First-principles data

Task: estimate the LDA result for the (11-20) surface of Ti4NiGaN2 (#187) (d_slab = 7.4 Å).
Answer: density of states within about 0.2 eV of the Fermi level 0.721 states/eV per atom

Q: What does LDA give for CuMoO4-III (remark: not the ground state)?
A: The largest spin moment on one atom is 0.000 μB.

Q: What does HISS give for the (100) surface of MnFe7 (#139) (d_slab = 3.9 Å)?
A: The magnetic moment is 3.13 μB per atom.

Q: What does PBEsol give for a neutral Ti interstitial in RbTi5Se8 (C2/m) (28-atom cell) (remark: doubtful: it relaxed to a cell whose proportions differ from the given one's by over 8%)?
A: The density of states within about 0.4 eV of the Fermi level is 0.637 states/eV per atom.

Task: estimate the PET-OMat-S (machine-learned potential) result for Pt10In5Ga (P2/m).
Answer: transverse speed of sound in a polycrystal 1.715 km/s and elastic Debye temperature 223.8 K

Q: What does HISS give for a neutral Ge vacancy in KGeH3 (Pmn21) (40-atom cell)?
A: The computed widest gap near the Fermi level is 3.442 eV and the computed gap between filled and empty levels is 3.442 eV.

Task: estimate the mTASK result for a selenium substitutional on phosphorus (SeP) in HfZrAsP (#186) (sublattice concentration 1/8).
Answer: density of states within about 0.4 eV of the Fermi level 0.253 states/eV per atom

Q: What does HSE06 give for a chlorine substitutional on carbon (ClC) (site 3 of 8) in 24R-SiC (#160) (x_Cl = 12.5%)?
A: The computed gap between filled and empty levels is 0.000 eV.

Task: estimate the r2SCAN+SOC result for a gold substitutional on platinum (AuPt) in Ru4Pt (#194) (x_Au = 16.7%).
Answer: density of states within about 0.4 eV of the Fermi level 0.908 states/eV per atom

Task: estimate the HSE06 result for the (11-20) surface of Pt2PdGe4 (#166) (d_slab = 9.9 Å) (remark: doubtful: it includes the strain energy of another functional's geometry).
Answer: surface energy 0.98 J/m²

Q: What does r2SCAN+rVV10 give for LaIr2Ga2 (#129)?
A: The density of states within about 0.2 eV of the Fermi level is 0.429 states/eV per atom.

Task: estimate the LDA result for NaAlSnPbO6 (#146).
Answer: energy of mixing from NaAlPb2O6 and NaAlSn2O6 in the R3 structure -6.640 meV/atom

Q: What does r2SCAN give for a germanium substitutional on phosphorus (GeP) (site 1 of 3) in In3Ga2P5 (#5) (sublattice concentration 1/15)?
A: The computed widest gap near the Fermi level is 1.233 eV and the computed gap between filled and empty levels is 0.000 eV.

Q: What does r2SCAN give for a neutral Cd vacancy (site 2 of 4) in Cd2HgS3 (Cm) (36-atom cell, from the pure elements)?
A: The formation energy is 4.29 eV.

Q: What does HSE06+D3 give for B7N4P3 (Cm)?
A: The mean spacing of the layers is 3.566 Å.

Task: estimate the HSE06 result for the (110) surface of Au3Sn2Sb (C2/c) (13.1 Å film) (remark: doubtful: it includes the strain energy of another functional's geometry).
Answer: surface energy 0.67 J/m²

Q: What does r2SCAN give for Mg2Pt6B (#123)?
A: The lattice constant a is 4.149 Å and the lattice constant c is 7.743 Å.

Q: What does PBEsol give for TiMo2Al (F-43m)?
A: The bulk modulus is 196 GPa.

Task: estimate the HSE06 result for a silver substitutional on palladium (AgPd) in KNaPdSe2 (#36) (sublattice concentration 1/6) (remark: doubtful).
Answer: computed widest gap near the Fermi level 0.830 eV

Task: estimate the N12 result for the (10-10) surface of HfPd3Al2 (#164) (d_slab = 11.5 Å).
Answer: density of states within about 0.2 eV of the Fermi level 0.514 states/eV per atom

Q: What does LDA give for Sb substituting for Pd (site 2 of 2) in D024 TiPd3 (P63/mmc) (1 in 36) (remark: doubtful: it includes the strain energy of another functional's geometry)?
A: The substitution energy is 1.64 eV.

Task: estimate the r2SCAN result for BaSrPt2Pb6 (#38).
Answer: bulk modulus 56 GPa

Task: estimate the mTASK result for a neutral rubidium monovacancy (VRb) (12-fold site) in Rb3Mn2Br7 (#139) (24 atoms per supercell) (remark: not the ground state).
Answer: net spin moment of the cell 19 μB and largest spin moment on one atom 4.592 μB

Q: What does HSE06 give for an arsenic substitutional on germanium (AsGe) in Ti4Co7Ge6 (#229) (sublattice concentration 1/12) (remark: doubtful: it includes the strain energy of another functional's geometry)?
A: The substitution energy is -0.04 eV.

Q: What does vdW-DF2 give for HfTa2WC4 (#8)?
A: The volume is 11.9 Å³ per atom.

Q: What does r2SCAN give for the (11-20) surface of SrMgZn2Ge2 (P-3m1) (4.3 Å film)?
A: The mean distance to the nearest neighbour is 2.672 Å, the distance between the film's outermost nuclei is 2.819 Å and the shortest distance between two atoms is 2.524 Å.

Task: estimate the HSE06 result for the (11-20) surface of Sc3C (R-3m) (4.9 Å film).
Answer: work function 3.21 eV

Task: estimate the HSE06 result for the (101) surface of Ti4Ru5Ge (P4/mmm) (11.9 Å film).
Answer: density of states within about 0.2 eV of the Fermi level 0.216 states/eV per atom

Q: What does rev-vdW-DF2 give for a 2D form of WReS4 (#8) (N = 2 layers)?
A: The cleavage energy is 0.41 J/m².

Q: What does TM give for a neutral indium-on-magnesium antisite (InMg) (site 5 of 5) in Mg12In3Ga (#123) (32 atoms per supercell)?
A: The density of states within about 0.4 eV of the Fermi level is 0.406 states/eV per atom.

Q: What does r2SCAN give for a neutral oxygen interstitial defect (O_i) in YNi12 (#139) (26-atom supercell, referenced to the pure elements)?
A: The formation energy is -2.57 eV.

Task: estimate the PET-OMAD-S (machine-learned potential) result for V8O (P42/mnm).
Answer: elastic constant C44 44.84 GPa, Poisson's ratio (Hill average) 0.365, longitudinal speed of sound in a polycrystal 6.506 km/s, transverse speed of sound in a polycrystal 2.996 km/s and elastic Debye temperature 436.7 K